DFT results

Tl2PbTa2O7 [I4/mmm] was studied in r²SCAN, where its Ta quadrupolar coupling magnitude equals 837 MHz and its highest NQR transition frequency for Ta equals 179 MHz.
NbYbLa2O6 [P21/c] was studied in r²SCAN, where its Nb quadrupolar coupling magnitude equals 76.2 MHz and its highest NQR transition frequency for Nb equals 12.7 MHz.